{"formula": "SiH3N(CH3)2* → SiH2N(CH3)2* + H* on the Si-terminated TaSi2(10-12) surface with 7.9 CH3/nm² preadsorbed", "case": "1.53 nm² cell", "xc": "harmonic transition-state theory on rev-vdW-DF2", "remark": "this method missed its lab check on clean surfaces' barriers; the surface itself rearranges; an adsorbed state may be short-lived; it may split as it lands; the layer has a lower arrangement that the search missed; may be too fast, as any rise to the separated fragments isn't counted", "log₁₀ of the forward rate constant kf (s⁻¹) at 200 °C": 0.9, "log₁₀ of the forward rate constant kf (s⁻¹) at 300 °C": 2.4, "log₁₀ of the forward rate constant kf (s⁻¹) at 400 °C": 3.5}
{"formula": "C2H6 adsorbed on Al/Cu-terminated θ-CuAl2(101)", "xc": "rev-vdW-DF2", "remark": "this method missed its lab check on binding energies", "adsorption free energy in the harmonic approximation at 200 °C and 10 Pa [eV]": 0.73, "adsorption free energy in the harmonic approximation at 300 °C and 10 Pa [eV]": 0.91, "adsorption free energy in the harmonic approximation at 400 °C and 10 Pa [eV]": 1.09}
{"formula": "ferroelectric Pca2_1 Hf0.5Zr0.5O2(001) film sandwiched between O-terminated RuO2(100) electrodes under short-circuit conditions", "case": "8 cation planes thick, ordered alloy, rutile RuO2 strained to fit the film, abrupt single-domain model, polarization counted from cubic fluorite, with 1/2 N added for each outermost cation at its top interface, polarized toward the top interface, planes counted from the interface that the polarization points away from", "xc": "r2SCAN+rVV10", "remark": "not checked against measurements", "out-of-plane polar displacement of cations relative to anions in cation layer 2 [Å]": 0.26, "out-of-plane polar displacement of cations relative to anions in cation layer 3 [Å]": 0.28, "out-of-plane polar displacement of cations relative to anions in cation layer 4 [Å]": 0.28, "out-of-plane polar displacement of cations relative to anions in cation layer 5 [Å]": 0.29, "out-of-plane polar displacement of cations relative to anions in cation layer 6 [Å]": 0.29, "out-of-plane polar displacement of cations relative to anions in cation layer 7 [Å]": 0.26}
{"formula": "non-crystalline Ga2O3", "case": "Ga atom (bonded to 5 O; 3.74 Å from the defect) at interstitial H (charge -1; as a hydroxyl; nearest metals Ga at 2.4 Å, Ga at 2.6 Å, Ga at 3.0 Å, Ga at 3.4 Å and Ga at 3.4 Å)", "xc": "r2SCAN", "remark": "such values missed their lab check; a learned potential made the glass; metals trap two of the electrons; includes a lasting rearrangement of the glass", "⁷¹Ga NMR quadrupolar coupling parameter C_Q [MHz]": -22.7, "quadrupolar asymmetry": 0.19}
{"formula": "HfO2", "sg": "Pca21", "case": "N on O's site next to Ta on Hf's site, charge +1, spin 1/2, on the O site with 3 Hf at a mean 2.10 Å, about C1 symmetry, nucleus: O with 3 Hf at 2.03 to 2.15 Å, 2.84 Å from the atom with the most spin", "xc": "DD-PBE0 on HSE06 geometries", "remark": "the electron may be partly the host's own", "¹⁷O hyperfine coupling (Axx + Ayy + Azz)/3 [MHz]": -6.87, "uniaxial hyperfine constant b of the oxygen-17 nucleus (A∥ = a + 2b) [MHz]": -3.27, "¹⁷O NQCC [MHz]": 1.98, "net unpaired spin inside the atomic Voronoi polyhedron [electrons]": 0.018}
{"formula": "a-In–Ga–Zn–O with cation ratio In:Ga:Zn = 5:1:3", "case": "O atom (bonded to 2 In and 2 Zn at 2.11 to 2.21 Å), defect-free, quenched sample 5", "xc": "r2SCAN with semicore states", "remark": "such values missed their lab check; a learned potential made the glass", "nuclear quadrupole coupling constant C_Q of ¹⁷O [MHz]": 3.96}
{"formula": "intermediate in the aqueous oxidation of the Si-Si bond of SiH(OSiH3)2-SiH3 (a cluster model of silicon's native oxide) by H2O2 with F⁻", "case": "3 further explicit waters, etchant at 1 mol/L, its parts already together, multistep oxidation; at this point: adduct", "xc": "B3LYP-D4/C-PCM", "Si–Si distance to the leaving group [Å]": 2.359}
{"formula": "short-circuited MoSi2(110)/wurtzite Al0.86Sc0.14N(0001)/MoSi2(110) capacitor", "case": "8 cation planes thick, ordered alloy with zigzag chains of the rarer cation, tetragonal MoSi2 strained to fit the film, abrupt single-domain model", "xc": "LDA on r2SCAN+rVV10 geometries", "remark": "the same calculation in r2SCAN+rVV10 missed its lab check; the electrode is strained by up to 7.5%; an electrode reconstructed; includes any change in the interface's bonding", "electron barrier with polarization pointing away from the electrode minus that with it pointing toward the electrode [eV]": -0.23}